{"compound": "Zr4PN2", "space_group": "Cmcm", "system": "C substituting for N, 1 in 8", "method": "r2SCAN", "substitutional energy [eV]": 1.45}
{"compound": "Pt₃RuSr₂Ge₄", "space_group": "P-4m2", "system": "Ag-for-Pt substitution (4-fold site), on 1 of 9 sublattice sites", "method": "HSE06", "substitutional energy [eV]": 2.22}
{"compound": "MoNbTi", "space_group": "P3m1", "system": "Mn-for-Mo substitution, on 1 of 9 sublattice sites", "method": "vdW-DF2", "remark": "doubtful: it includes the strain energy of another functional's geometry", "substitutional energy [eV]": 0.15}
{"compound": "cubic titanium trialuminide", "system": "Zr-for-Ti substitution, on 1 of 8 sublattice sites", "method": "LDA", "remark": "doubtful: it includes the strain energy of another functional's geometry", "substitutional energy [eV]": -0.24}